Within r2SCAN with spin–orbit coupling, C5H16CdCl2O9P2 (No. 2) is found to have an Eg (r2SCAN+SOC) of 5.02 eV.

SrZn(SeO4)2 (No. 148) was studied in r2SCAN with spin–orbit coupling, where its Eg (r2SCAN+SOC) equals 3.97 eV.